orthorhombic Y5In2O2 (space group Imma) was studied in linear response in r2SCAN, where its dimensionless e-ph coupling constant equals 0.34. Within linear response in r2SCAN, orthorhombic MoRu3B8 (space group Pmm2) (spin-orbit: if heavy) is found to have a dimensionless e-ph coupling constant of 0.30. Within linear response in r2SCAN, monoclinic TiNb3 (space group P2/m) is found to have a dimensionless e-ph coupling constant of 1.33. Zr2GaN (space group P63/mmc) was studied in linear response in r2SCAN, where its dimensionless e-ph coupling constant equals 0.47. orthorhombic ordered ScSe0.75S0.25 (space group Cmmm) (spin-orbit: if heavy) was studied in linear response in r2SCAN, where its dimensionless e-ph coupling constant equals 0.53. Within linear response in PBEsol, tetragonal Zn2GaAl2 (space group I4/mmm) is found to have a dimensionless e-ph coupling constant of 0.60. TiNb4O5 (space group P4/mmm) was studied in linear response in PBEsol, where its dimensionless e-ph coupling constant equals 0.40. Within linear response in r2SCAN, rhombohedral Ti2V3C5 (space group R-3m) (spin-orbit: if heavy) is found to have a dimensionless e-ph coupling constant of 0.66.